Calculations on CaAu2GeS4 [#23] (on the lattice of CaAg2GeS4) with DFT (r2SCAN) (remark: without LO-TO splitting) yield a highest zone-center phonon frequency of 377 cm⁻¹.
Calculations on ordered CuIn0.5Al0.5Te0.5Se1.5 [#1] with MACE-MPA-0+D3(BJ) (machine-learned potential) (remark: without LO-TO splitting) yield a highest zone-center phonon frequency of 327 cm⁻¹.
Calculations on Zr2Ga [P63/mmc] with MACE-MPA-0 (machine-learned potential) (remark: without LO-TO splitting) yield a highest zone-center phonon frequency of 185 cm⁻¹.
Calculations on GaAlB2Sb4 [Pmm2] (+1% biaxial strain in the (001) plane) with optPBE-vdW (remark: without LO-TO splitting) yield a highest zone-center phonon frequency of 486 cm⁻¹.
Calculations on KLi2F3 [#71] (+1.6% biaxial strain in the (010) plane, other dimensions held) with PET-MAD-S 1.6 (machine-learned potential) (remark: without LO-TO splitting) yield a highest zone-center phonon frequency of 456 cm⁻¹.
Calculations on Lu2Hf2O5Se2 [#139] with r2SCAN+D3(BJ) (remark: without LO-TO splitting) yield a highest zone-center phonon frequency of 865 cm⁻¹.
With PET-MAD-S 1.6+D3(BJ) (machine-learned potential), we obtain for RbBe2F5 [#5] (remark: without LO-TO splitting) a highest zone-center phonon frequency of 968 cm⁻¹.
With MACE-MPA-0 (machine-learned potential), we obtain for ScCo3B2 [#191] (+1% uniaxial strain along [11-20]) (remark: without LO-TO splitting) a highest zone-center phonon frequency of 698 cm⁻¹.
With DFT-PBEsol, we obtain for Ba2GaNbO6 [#225] (remark: without LO-TO splitting) a highest zone-center phonon frequency of 767 cm⁻¹.
With DFT (r2SCAN), we obtain for Ta2W2Mo [#107] (+3% uniaxial strain along [100], other dimensions held) (remark: without LO-TO splitting) a highest zone-center phonon frequency of 240 cm⁻¹.
Calculations on α-GeTe [#160] (-0.5% biaxial strain in the (0001) plane) with DFT (r2SCAN) (remark: without LO-TO splitting) yield a highest zone-center phonon frequency of 161 cm⁻¹. When unstrained GeTe (rhombohedral, R3m) is measured, the highest zone-centre phonon is 122 cm⁻¹ (A1 mode, Raman).
Calculations on Nb4Mo3Pt [Pmmm] (+3% biaxial strain in the (001) plane) with MACE-MPA-0 (machine-learned potential) (remark: without LO-TO splitting) yield a highest zone-center phonon frequency of 226 cm⁻¹.